Crystal & Symmetry & System & Method & Result \\
\hline
NbPF & Cmmm & -1.2% uniaxial strain along [010] & PET-MAD-S 1.6 (machine-learned potential) & average volume per atom 16.2 Å³ per atom \\
Ga$_{4}$P$_{3}$As & I-42m & - & DFT-LDA & K$_{0}$ 86 GPa \\